Simulation summary

- amorphous InGaZnO4 of low density (5.24 g/cm³), Ga atom (bonded to 4 O at 1.83 to 1.89 Å) (the higher in coupling of 2 such), defect-free, quenched sample 4: HSE06 on r²SCAN geometries (remark: such values missed their lab check; a learned potential made the glass) C_Q(⁷¹Ga) 16.0 MHz